crystal; symmetry; system; theory; result
SrZrI2; #164; -; DFT-PBEsol; ΔHf -0.80 eV atom⁻¹
Ba3Hf2TiO9; P-3m1; -; DFT-PBE; conduction-band effective mass 0.68 m_e
Ti4Nb3Al9; #123; (001) biaxial strain, ε = -3%; WC; density of states within about 0.4 eV of the Fermi energy 0.631 states/eV per atom
InGaN2; #156; +0.5% uniaxial deformation along [0001]; DFT-PBEsol; mean transverse normal strain -0.110 %
Ru2CoNi; #47; -; DFT-PBE; "density ρ 10.76 g/cm³; mean NN distance 2.583 Å; lattice constant a 2.599 Å; lattice parameter b 3.660 Å; unit cell dimension c 5.187 Å; average nearest-neighbor distance at the 14-coordinate Ru site 2.745 Å"
Al2AsP; #160; (11-20) biaxial strain, ε = +0.5%; DFT-PBEsol; atomic volume 21.8 Å^3/atom
tetragonal magnesium fluoride; -; ε_biax = -3.6% in the (001) plane, all other strains zero; PET-OMAD-S+D3(BJ) (machine-learned potential); "strain-induced change in total energy 22.48 meV per atom; mean in-plane stress σ∥ (positive = tensile) -10.11 GPa"
Cs2PbSnBr6; #83; at 4 GPa; DFT (LDA); "lattice constant a 7.539 Å; unit cell dimension c 5.691 Å; density ρ 5.499 g/cm³; mean NN distance 2.909 Å"